Computed values

Crystal, Space group, Theory, Remark, ΔE (vs. I41/amd phase) [meV atom⁻¹]
LuVO₄, P2/c, HSE06, doubtful: it includes the strain energy of another functional's geometry, 124.5
scheelite-type YVO₄, I4₁/a, HSE12, doubtful: it includes the strain energy of another functional's geometry, 43.33